{"compound": "Na4CsI5", "space_group": "Immm", "method": "vdW-DF3-opt1", "ΔEf [eV per atom]": -1.6}
{"compound": "FeGe₂ (iron digermanide)", "space_group": "P4₂/mnm, tetragonal", "method": "r²SCAN", "ΔEf [eV per atom]": 0.2}
{"compound": "Fr2Rb4I5Br", "space_group": "C2/m", "method": "r²SCAN", "ΔEf [eV per atom]": -1.9}
{"compound": "Mo1 Se1 Te1", "space_group": "Cm, monoclinic", "method": "r²SCAN+SOC", "remark": "doubtful: it includes the strain energy of another functional's geometry", "ΔEf [eV per atom]": -0.5}